Computed values

the gas-phase dissociative ionization e⁻ + Si(OMe)3(dmae) → Si(OMe)2(dmae)⁺ + OCH3 + 2 e⁻, dmae: 2-dimethylaminoethoxo by r²SCAN-D4//ωB97X-D3(BJ) (remark: not checked against measurements) => minimum energy thermochemically required for the reaction at 0 K 8.81 eV
beta-Si3N4, oxygen-oxygen pair (O(i)–O(i)), net spin 1 μB at charge -1 and 0 μB at charge -2 by HISS + one-dimensional multiphonon theory with HSE06 coupling (remark: from an extrapolated curve; other routes probably dominate; such values missed their lab check badly, and real capture can be far faster) => direct nonradiative multiphonon hole capture cross section at T = 300 K, initial charge state -2 1.1e-16 cm²
IrAl (space group #221), chromium diffusion by exchange with a vacancy, on Ir's site, paired with a vacancy of Ir by optB86b-vdW on r²SCAN geometries (remark: not checked against measurements; an upper bound; activation energies built on it missed their lab check) => migration barrier in all three dimensions 4.38 eV, highest saddle-point energy for solute jumps, relative to the most stable solute–vacancy pair 2.72 eV
bare Ru(0001), band of the antisymmetric deformation of CH3 bonded to N (the lower in wavenumber of 2 such; 2 modes per cell) at the reacting site before the step SiMe3* → SiMe2* + Me* (earlier: SiMe3(NMe2) dissociates at its bond to NMe2), 1.0 nm² cell by r²SCAN+rVV10 (remark: such values missed their lab check in r2SCAN+rVV10) => mean harmonic wavenumber weighted by IR intensity 1371 cm^-1, harmonic vibrational frequency upon H-to-D isotopic substitution 982 cm^-1
hydrolysis of the Ge–S bond in the GeS2 cluster model GeH2(OH)-SGeH3 by H2O in aqueous solution, 3 further explicit waters, in pure water, an alternative to the lowest path found, associative path by ωB97M-V/SMD//B3LYP-D4 (remark: this method missed its lab check; rough, as a constrained structure stands in for a saddle) => Gibbs free energy barrier at 25 °C (largest rise from the reactants or any preceding minimum) 95.1 kJ mol⁻¹
α-cristobalite SiO2(101) with 4.9 single silanols per nm², band of the Si-O stretch of O bonded to Hf and Si (mixed with the symmetric N-C stretch of CH3 bonded to N; the lower in wavenumber of 2 such; one mode per cell) at the reacting site after the step Hf-O-H* + SiH(NMe2)3 → Hf-O-SiH(NMe2)2* + HNMe2 (earlier: HfCl4 binds at O-H and loses Cl as HCl, then H2O replaces the grafted group's Cl with OH, releasing HCl (three times)), 1.6 nm² cell by r²SCAN+rVV10 (remark: not checked against measurements; the product may have lower forms) => IR intensity per cell with the field normal to the surface 190 km/mol
Si vacancy with 2 added H atoms near the Si3N4/Si(001) interface, 1.2 Å into the Si from interface 1 by TASK (remark: one site in one model; one charge is only metastable; includes a wider rearrangement of the stack; the same calculation in HSE06 missed its lab check) => (+2/+1) charge transition level above the Si VBM -0.93 eV, (+2/0) charge transition level above the Si VBM -1.10 eV, (+1/0) charge transition level above the Si VBM -1.28 eV, (0/-1) charge transition level above the Si VBM 1.86 eV, (0/-2) charge transition level above the Si VBM 1.63 eV
amorphous indium zinc oxide (1:5 In:Zn) with one O replaced by Cl, mean over sites by HSE06 (remark: a learned potential made the glass; not checked against measurements; a lower hop is often missed; one hop doesn't show how mobile it is; the sites that gave a value needn't be typical) => lowest single-jump migration energy of Cl (charge +1) 1.23 eV
interstitial O near the a-Al2O3/a-In3GaZn2O8 interface, 2.4 Å into the amorphous In3GaZn2O8 from interface 1, bonded to 2 Ga + 1 O at charge +2, bonded to 2 Ga + 1 Zn at charge -2, Fermi level at the VBM of amorphous In3GaZn2O8, against O2 molecules by HSE06 (remark: one site in one model; not converged with the cell's size; its depth differs with its charge; not checked against measurements) => E^f (q = -2) 4.43 eV
O on N's site near the interface of SiO2 on Si3N4, 0.4 Å into the amorphous Si3N4 from interface 2, at a site bonded to 3 Si by TASK (remark: one site in one model; shallow levels aren't counted) => stable defect charge from VBM to CBM of amorphous Si3N4 1 e
rock-salt AlN co-doped with 12.5 at.% Mg and 12.5 at.% Ge (cation basis), stress-free, one quasi-random Al36Mg6Ge6N48 cell by LDA (remark: the same calculation in r2SCAN+rVV10 missed its lab check) => relative energy (wurtzite phase = 0) 218.6 meV per formula unit
slab model of the orthorhombic Pca21 ZrO2 (010) surface (free-standing, 6 cation layers), polar axis c, with 1 × (O added as a peroxide) on each face per 27 Å² cell by HSE06 on r²SCAN+rVV10 geometries (remark: not checked against measurements; the bare film is only metastable) => adsorption energy per O atom as peroxide, relative to the bare film and O2 (negative if favorable) 0.256 eV, ionisation energy minus that of the adsorbate-free film (taken from the bulk valence band edge, mean of both sides) 0.04 eV
parallel-stacked bilayer GaS in the AbbA BccB configuration, at -4% biaxial strain, sites lettered from the bottom, anions in capitals by rev-vdW-DF2 with spin-orbit coupling (remark: not checked against measurements) => calculated band gap 2.4 eV
interstitial Ir in amorphous CaMgSi2O6, charge +1, mean over cells by r²SCAN+rVV10 on r²SCAN geometries (remark: not checked against measurements; a learned potential made the glass) => migration barrier over 10 Å from the lowest-energy site 3.11 eV
Mo3Al (space group #223), nickel at the aluminum position, rich limits set by the pure elements or spontaneous vacancies, ignoring other compounds by optB86b-vdW on r²SCAN geometries (remark: not checked against measurements) => Ni impurity formation energy in the Mo-rich limit, referenced to bulk Ni 0.16 eV, Ni impurity formation energy in the Al-rich limit, referenced to bulk Ni 1.07 eV
the reactant complex of the gas-phase ligand exchange Ti(CH3)2Cp2 + AlH3 → TiH(CH3)2Cp + AlH2Cp, singlet by PBE0-D3(BJ)//ωB97X-D3(BJ) (remark: not checked against measurements) => ΔH(298 K) relative to separated reactants -52.9 kJ mol⁻¹